DFT results

Crystal & Space group & Case & Theory & Result \\
\hline
Ba3MnSb2O6 & P-3 & - & PBEsol+DMFT & maximum long-time d-shell magnetic moment in the paramagnetic phase 4.765 μ_B; max. instantaneous d moment 4.791 μ_B \\
Li6CuB4O10 & P1 & - & PBEsol+DMFT & maximum long-time d-shell magnetic moment in the paramagnetic phase 0.844 μ_B; max. instantaneous d moment 0.932 μ_B \\
CoTeBr & Cm & neutral vacant Co site, 36 atoms/cell & PBEsol+DMFT & maximum long-time d-shell magnetic moment in the paramagnetic phase 0.144 μ_B; max. instantaneous d moment 1.374 μ_B \\
FeTi2Si2 & C2/m & (010)-oriented surface, 3.7-Å-thick slab & PBEsol+DMFT & maximum long-time d-shell magnetic moment in the paramagnetic phase 0.331 μ_B; max. instantaneous d moment 1.788 μ_B; quasiparticle mass enhancement 1.262 \\
WNi2 & - & (110) film, about 11 Å thick ({111} on the underlying cubic axes), with Fe for the outermost Ni & PBEsol+DMFT & maximum long-time d-shell magnetic moment in the paramagnetic phase 1.080 μ_B; max. instantaneous d moment 2.076 μ_B; quasiparticle mass enhancement 2.044 \\
WPdAu3 & Cm & - & PBEsol+DMFT & maximum long-time d-shell magnetic moment in the paramagnetic phase 0.026 μ_B; max. instantaneous d moment 0.752 μ_B; quasiparticle mass enhancement 1.006 \\
Nb5Fe & P4/mmm & - & PBEsol+DMFT & maximum long-time d-shell magnetic moment in the paramagnetic phase 0.536 μ_B; max. instantaneous d moment 1.883 μ_B \\
NiCu & P63/mmc & neutral Ni vacancy, 36-atom cell & PBEsol+DMFT & maximum long-time d-shell magnetic moment in the paramagnetic phase 0.304 μ_B; max. instantaneous d moment 1.008 μ_B \\